First-principles data

Compound, System, Theory, Remark, Intrinsic coercive field from the path's steepest slope (forward) [MV/cm], Intrinsic coercive field from the path's steepest slope (backward) [MV/cm]
"ZnO (wurtzite), Be content 8.33% of cation sites", "uniform switching path through layered-hexagonal, (0001) film, ε_biax = -1%, one quasirandom Zn44Be4O48 cell", LDA, the same calculation in r2SCAN+rVV10 missed its lab check; real films switch at far lower fields, 38.8, 39.4